When a Zn atom (bonded to 3 O and 1 H; to 4 O without the defect; 1.70 Å from the defect) at an O vacancy holding one H (charge -1; as H on metal; the missing O was bonded to 2 Ga and 2 Zn; nearest metals Zn at 1.9 Å, Ga at 2.1 Å, Ga at 2.1 Å, Zn at 2.2 Å and Zn at 3.2 Å) in amorphous GaZnO_x (Ga/Zn = 1/1) is calculated with LAK on r2SCAN geometries (remark: such values missed their lab check; a learned potential made the glass; metals trap two of the electrons, and in HSE06 such forms are almost never as stable as charge +1; the sign means little, as η is near 1), the C_Q (e²qQ/h) of ⁶⁷Zn is 13.6 MHz.
We ran DFT (r2SCAN) on a Zn atom (bonded to 4 O; 3.33 Å from the defect) at an O vacancy (charge 0; the missing O was bonded to 1 In, 1 Ga and 1 Zn; nearest metals Zn at 2.2 Å, In at 2.2 Å, Ga at 2.6 Å, Zn at 3.2 Å and Zn at 3.3 Å) in amorphous InGaZnO4 of low density (5.53 g/cm³) (remark: such values missed their lab check; a learned potential made the glass; it may ionize in a larger cell) and found that its C_Q (e²qQ/h) of ⁶⁷Zn is 8.0 MHz and its electric field gradient asymmetry parameter is 0.74.
When a Zn atom (bonded to 4 O at 1.88 to 2.23 Å) in amorphous GaZnO_x (Ga/Zn = 1/5) (defect-free, melt-quenched sample 2) is calculated with HSE06 on r2SCAN geometries (remark: such values missed their lab check; a learned potential made the glass), the C_Q (e²qQ/h) of ⁶⁷Zn is -31.9 MHz.
We ran LAK on r2SCAN geometries on a Zn atom (bonded to 4 O at 1.90 to 2.03 Å) in amorphous phase of In-Ga-Zn-O with 3:1:2 cation stoichiometry (defect-free, melt-quenched sample 1) (remark: such values missed their lab check; a learned potential made the glass) and found that its C_Q (e²qQ/h) of ⁶⁷Zn is 35.7 MHz.